First-principles data

In2O3-Al2O3-HfO2 glass (23 mol% HfO2 and 11.5 mol% Al2O3, balance In2O3) by r2SCAN with HSE06's shift (remark: a learned potential made the glass) -> refractive index at 633 nm 2.043
amorphous C54Si21H14N11 at 2.709 g/cm³ by r2SCAN+rVV10 (remark: a learned potential made the glass) -> Young's modulus 273 GPa, mean coordination 3.53, mean bond length 1.681 Å, formation energy 0.113 eV/atom, pressure 5.0 GPa
HfO2-Ta2O5-SiO2 glass (21.2 mol% Ta2O5 and 6.1 mol% SiO2, balance HfO2) by r2SCAN+rVV10 (remark: a learned potential made the glass) -> density 8.520 g/cm³, Young's modulus 127 GPa, mean coordination of the cations 6.17, mean bond length 2.054 Å, formation energy -3.41 eV/atom
amorphous As28Si6Se45S21 by r2SCAN with HSE06's shift (remark: a learned potential made the glass) -> refractive index at 1550 nm 2.542
HfO2-doped Al2O3 glass (9.5 mol% HfO2) by r²SCAN (remark: a learned potential made the glass) -> static dielectric constant 8.56
SiO2-Al2O3-CaO-GeO2 glass (10.9 mol% CaO, 10.9 mol% GeO2 and 9.3 mol% Al2O3, balance SiO2) by r2SCAN with HSE06's shift (remark: a learned potential made the glass) -> calculated Tauc gap 6.20 eV, refractive index at 633 nm 1.526
amorphous As28Sb10Te38Se24 by r2SCAN+rVV10 (remark: a learned potential made the glass) -> density 5.262 g/cm³, Young's modulus 19.1 GPa, mean coordination 2.46, mean bond length 2.635 Å, formation energy 0.0247 eV/atom
S67Si20Ge13 glass by r2SCAN+D3 (remark: a learned potential made the glass) -> formation energy -0.491 eV/atom
As41Te26Se20S13 glass by r2SCAN+rVV10 (remark: a learned potential made the glass) -> density 4.653 g/cm³, Young's modulus 17.2 GPa, mean coordination 2.43, mean bond length 2.500 Å, formation energy 0.0300 eV/atom
In2O3-HfO2 glass (33.3 mol% HfO2, balance In2O3) by r2SCAN with HSE06's shift (remark: a learned potential made the glass) -> refractive index at 633 nm 2.088
Te50Sb29Ge21 glass by r2SCAN with HSE06's shift (remark: a learned potential made the glass; this method failed a lab check: Tauc gap, between like materials) -> calculated Tauc gap 0.535 eV
Ta2O5-SiO2-TiO2 glass (31.2 mol% SiO2 and 12.5 mol% TiO2, balance Ta2O5) by r2SCAN with HSE06's shift (remark: a learned potential made the glass) -> calculated Tauc gap 4.68 eV, refractive index at 633 nm 1.979
Ge32Se28Te28As12 glass by r2SCAN with HSE06's shift (remark: a learned potential made the glass; this method failed a lab check: Tauc gap, between like materials) -> calculated Tauc gap 0.973 eV
Se54Si46 glass by r2SCAN with HSE06's shift (remark: a learned potential made the glass) -> refractive index at 1550 nm 2.411
amorphous Zr50B33Hf17 by r²SCAN (remark: a learned potential made the glass) -> density 7.642 g/cm³, mean coordination 11.4, mean bond length 2.879 Å, formation energy -0.233 eV/atom
Hf0.91Zr0.09OxNy glass (N/(N+O) = 0.07) by r2SCAN with HSE06's shift (remark: a learned potential made the glass) -> calculated Tauc gap 4.32 eV, refractive index at 633 nm 2.162
ZnO-Ga2O3-SnO2 glass (25 mol% Ga2O3 and 7.5 mol% SnO2, balance ZnO) by r2SCAN+rVV10 (remark: a learned potential made the glass) -> density 5.425 g/cm³, Young's modulus 97.9 GPa, mean coordination of the cations 4.39, mean bond length 1.950 Å, formation energy -1.77 eV/atom
Hf0.78Zr0.12Ti0.1O2 glass by r2SCAN with HSE06's shift (remark: a learned potential made the glass) -> calculated Tauc gap 4.37 eV, refractive index at 633 nm 2.134
Si0.63Al0.37OxNy glass (N/(N+O) = 0.44) by r2SCAN+rVV10 (remark: a learned potential made the glass) -> density 2.859 g/cm³, Young's modulus 147 GPa, mean coordination of the cations 4.07, mean bond length 1.745 Å, formation energy -2.11 eV/atom
amorphous As33Sb16Se51 by r2SCAN+rVV10 (remark: a learned potential made the glass) -> density 4.793 g/cm³, Young's modulus 16.7 GPa, mean coordination 2.55, mean bond length 2.522 Å, formation energy -0.0668 eV/atom
amorphous Hf83Sc17 oxide by r²SCAN (remark: a learned potential made the glass) -> static dielectric constant 18.6
amorphous Ge5Te76Se19 by r2SCAN+rVV10 (remark: a learned potential made the glass) -> density 5.443 g/cm³, Young's modulus 18.6 GPa, mean coordination 2.32, mean bond length 2.732 Å, formation energy 0.0836 eV/atom
amorphous Si65B20Mg15 oxide by r²SCAN (remark: a learned potential made the glass) -> static dielectric constant 4.55
amorphous As48Si11.5Se40.5 by r2SCAN+D3 (remark: a learned potential made the glass) -> formation energy -0.0689 eV/atom